DFT results

At the MACE-MPA-0 (machine-learned potential) level, KNbO3 (Amm2) (+1.2% biaxial strain in the (001) plane) shows an energy difference ΔE with respect to the unstrained lattice of 3.245 meV atom⁻¹ and a mean in-plane stress (negative in compression) of 3.102 GPa.